Computed values

## Ta_3 cluster on TiN(111) with NH at 100% of the next-layer N sites, lowest form found, including any reaction with the surface
r2SCAN+rVV10 results
remark: it reacts with the surface, and a lower structure may well be missing; an idealized termination
shortest Ta-Ta distance within the cluster: 2.76 Å
shortest distance to a surface H atom: 1.83 Å
net Bader charge on the cluster: 5.13 e
net Hirshfeld spin moment on the cluster: 0.8 μB
adhesion energy against the free cluster frozen in this shape (positive if bound): 15.97 eV

## Ta_2 cluster on α-Al2O3(0001) hydroxylated with 15.3 bridging OH per nm², lowest flat-lying form
r2SCAN+rVV10 results
shortest Ta-Ta distance within the cluster: 2.25 Å
shortest distance to a surface O atom: 2.14 Å
net Bader charge on the cluster: 0.19 e
net Hirshfeld spin moment on the cluster: 1.7 μB
adhesion energy against the free cluster frozen in this shape (positive if bound): 2.37 eV

## 2-atom Ta cluster on a free-standing MoS2 monolayer with 1/16 of the top-layer S atoms removed, lowest heaped or upright form
r2SCAN+rVV10 results
shortest Ta-Ta distance within the cluster: 2.39 Å
shortest distance to a surface S atom: 2.31 Å
net Bader charge on the cluster: 1.21 e
net Hirshfeld spin moment on the cluster: 1.8 μB
adhesion energy against the free cluster frozen in this shape (positive if bound): 3.41 eV